## an 8-layer stack of BN in Ab Bc Ca Ab Bc Ca Ab Bc stacking, sites lettered from the bottom, anions in capitals
HSE06 on r2SCAN+rVV10 geometries results
remark: not checked against measurements
valence band maximum relative to the vacuum above (at K): -5.803 eV
share of the valence band maximum on layer 1 from the bottom: 100 %
share of the valence band maximum on layer 2 from the bottom: 0.00 %
share of the valence band maximum on layer 3 from the bottom: 0.00 %
share of the valence band maximum on layer 4 from the bottom: 0.00 %
share of the valence band maximum on layer 5 from the bottom: 0.00 %

## AbA CaC AbA configuration of a WS2/MoS2/WS2 heterostack (bottom → top), site letters run upward, cations lowercase and anions uppercase, layers constrained to equal in-plane lattice constants
HSE06 on r2SCAN+rVV10 geometries results
remark: not checked against measurements
valence band maximum relative to the vacuum above (at Γ): -5.746 eV
share of the valence band maximum on layer 1 from the bottom: 27 %
share of the valence band maximum on layer 2 from the bottom: 46 %
share of the valence band maximum on layer 3 from the bottom: 27 %
conduction band minimum relative to the vacuum above (at K): -4.258 eV
share of the conduction band minimum on layer 1 from the bottom: 0.00 %